Calculations on the (001) face of orthorhombic Fe4Mn in #69 (d_slab = 9.9 Å) with rMS-RPBEl (remark: doubtful: it includes the strain energy of another functional's geometry) yield a γ_surf of 2.6 J/m².
Calculations on an Au-for-Si substitution (AuSi) (site 2 of 2) in orthorhombic SiO2 in #19 (substituted fraction x = 1/16) with r²SCAN yield an energy of substitution of 12.5 eV.
With N12, we obtain for a neutral Ga vacancy (site 2 of 3) in Ga3Al4As6Sb in Imm2 (28-atom cell, from the pure elements) (remark: doubtful) a defect formation energy of 3.4 eV.
With HSE06, we obtain for Cd2AlBiO6 in R3 (remark: doubtful) a computed largest gap near EF of 2.326 eV.
Calculations on a neutral Ti vacancy defect (VTi) in tetragonal PtTi2ScN in #140 (30-atom simulation cell) with PBEsol yield a mean density of states in a window of roughly ±0.4 eV centred on EF of 0.722 states/eV per atom.
Calculations on an Ag-for-Mg substitution (AgMg) in orthorhombic Mg2PN3 in #36 (substituted fraction x = 1/16) with r2SCAN+rVV10 yield a total spin magnetic moment of the cell of 1 Bohr magnetons and a largest on-site spin moment of 0.263 Bohr magnetons.
With LDA, we obtain for the neutral H interstitial (H_{i}) in tetragonal CuPdHf4 in #123 (54-atom simulation cell) a mean density of states in a window of roughly ±0.4 eV centred on EF of 0.634 states/eV per atom.
Calculations on monoclinic SnPt2GeSe2 in #4 with r²SCAN yield an average electron effective mass of 0.17 m_e.
With PBEsol, we obtain for tetragonal Ag2PtY in #139 a wavenumber of the lowest-lying optical phonon at the Brillouin zone centre (negative if imaginary) of 89.57 1/cm.
Calculations on monoclinic Al7Ga5 in #12 with HSE12s yield a mean density of states in a window of roughly ±0.4 eV centred on EF of 0.344 states/eV per atom.
With r²SCAN, we obtain for TiCo4Pt in F-43m (remark: doubtful) a mean density of states in a window of roughly ±0.4 eV centred on EF of 1.050 states/eV per atom, a spin polarization near the Fermi level of -56.67 % and a largest on-site spin moment of 1.882 Bohr magnetons.
Calculations on Nb substituting for Au in beta-Ti3Au in Pm-3n (1 in 8) with r²SCAN yield a mean density of states in a window of roughly ±0.4 eV centred on EF of 1.154 states/eV per atom.
Calculations on a (100) film of Sc5GeS5 (thickness: approx. 11 Å, indexing: ordered cell, substitution: In for outermost Sc) with HSE06 yield a mean density of states in a window of roughly ±0.2 eV centred on EF of 0.073 states/eV per atom.
Calculations on Fe substituting for In (site 5 of 6) in In8P5As3 in Cm (1 in 16) with r²SCAN yield an a of 11.89 angstrom, a length of lattice vector b of 8.421 angstrom, a length of lattice vector c of 10.30 angstrom, an average nearest-neighbor distance at the 4-coordinate dopant site of 2.426 angstrom and a change in average atomic volume of -1.535 %.
Calculations on the (010) face of monoclinic HgAg2GeS3Te in #8 (d_slab = 8.0 Å) with mBEEF (remark: doubtful: it includes the strain energy of another functional's geometry) yield a γ_surf of 0.1 J/m².
Calculations on the (110) surface of CsKPdH2 in I4mm (9.0 Å film) with PBEsol yield an E_vac − E_CBM of 1.8 eV.
Calculations on an I-for-S substitution (IS) (site 2 of 3) in orthorhombic Ag3PS4 in #31 (substituted fraction x = 1/16) with r²SCAN yield an energy of substitution of 1.0 eV.
Calculations on a (110) film of HfO2 (about 11 Å thick, with selenium in place of the outermost oxygen) with PBEsol (remark: doubtful) yield a mean density of states in a window of roughly ±0.2 eV centred on EF of 0.300 states/eV per atom.
With HSE06, we obtain for the (110) face of tetragonal ordered PbS0.2Se0.8 in #87 (d_slab = 13.6 Å) a computed E_gap of 1.5 eV.
With r²SCAN, we obtain for the (100) face of monoclinic ordered Ga0.5Al0.5P in #12 (d_slab = 6.4 Å) an ionisation energy of 5.8 eV.
With HSE06, we obtain for the (11-20) face of hcp Au in #194 (d_slab = 8.5 Å) (remark: doubtful) a work function of 4.9 eV. Experimentally, Au (Fm-3m) has a work function of 5.3 eV.
Calculations on the (100) face of tetragonal ordered In0.4Ga0.6P in #119 (d_slab = 5.9 Å) with PBEsol yield a computed minimum direct band gap of 0.764 eV. Experimentally, In0.4Ga0.6P (alloy, F-43m) has an optical gap of 1.85 eV (continuous film 3-3.5 nm thick on GaP(111), made by In ion implantation and annealing, optical absorption edge extrapolation).
With optB86b-vdW, we obtain for an Al-for-Sn substitution (AlSn) (next to 5 Se and 1 Te) in monoclinic ordered SnSe1.5Te0.5 in #6 (substituted fraction x = 1/8) (remark: doubtful: it includes the strain energy of another functional's geometry) an energy of substitution of -0.7 eV.
With PBEsol, we obtain for cubic CrKCs2Br6 in #225 a compression modulus of 17 GPa.
With HISS, we obtain for hexagonal AlTaTiC in #187 a mean density of states in a window of roughly ±0.4 eV centred on EF of 0.235 states/eV per atom.
With HSE12s, we obtain for RuNi4Al5 in C2/m a mean density of states in a window of roughly ±0.2 eV centred on EF of 0.324 states/eV per atom.
Calculations on monoclinic InCsBr2 in #15 with r²SCAN (remark: doubtful: it includes the strain energy of another functional's geometry) yield a heat of formation of -1.5 eV atom⁻¹.
Calculations on a Zn-for-W substitution (ZnW) in tetragonal WO3 in #130 (substituted fraction x = 1/8) with BLYP (remark: doubtful: it includes the strain energy of another functional's geometry) yield an energy of substitution of 11.3 eV.
Calculations on orthorhombic ordered Fe3Al0.75Ga0.25 in #44 with PET-OMat-S (machine-learned potential) yield an arithmetic mean of the Voigt and Reuss shear moduli of 48.66 GPa, an E_VRH of 128.6 GPa, a highest Γ-point phonon frequency of the simulation cell of 348.3 1/cm, a mixing energy relative to Fe3Ga and Fe3Al in the P63/mmc structure of 1.234 meV/atom, a ν_VRH of 0.321 and a polycrystalline longitudinal sound velocity of 5.130 km/s.
With SOGGA, we obtain for rhombohedral AgMg3Ba2 in #166 a mean density of states in a window of roughly ±0.4 eV centred on EF of 0.876 states/eV per atom.
Calculations on an In-for-Ge substitution (InGe) (site 2 of 2) in rhombohedral Ge2Bi2Te5 in #160 (substituted fraction x = 1/8) with r2SCAN+rVV10 yield an a of 4.272 angstrom, a length of lattice vector c of 54.31 angstrom, an average nearest-neighbor distance at the 3-coordinate dopant site of 2.961 angstrom and a change in average atomic volume of 0.437 %.
Calculations on a neutral S-on-Hg antisite (SHg) (site 2 of 3) in tetragonal Hg6CdMgS8 in #111 (32 atoms per supercell, pure elements as reference) with LDA (remark: doubtful: it includes the strain energy of another functional's geometry) yield a defect formation energy of 1.9 eV.